First-principles data

compound, case, theory, remark, segregation energy from the film's middle (negative if favorable) [eV per Si]
a free-standing (100) film of 6 cation layers cut from polar orthorhombic (Pca21) ZrO2, "polar axis c, 1×2 cell, bare, doped with 1 Si for Zr per 51 Å² cell, dopants in the outermost cation layer", r2SCAN on r2SCAN+rVV10 geometries, the same calculation in r2SCAN+rVV10 missed its lab check; includes the doped film's leaving its phase with the dopants in the middle, -0.259
unsupported 6-cation-layer HfO2 (-111) slab cleaved from the monoclinic P21/c phase, "2×1 cell, bare, doped with 1 Si for Hf per 87 Å² cell, dopants in the second cation layer", one-shot HSE06 on r2SCAN+rVV10 orbitals and geometries, the same calculation in r2SCAN+rVV10 missed its lab check, -0.022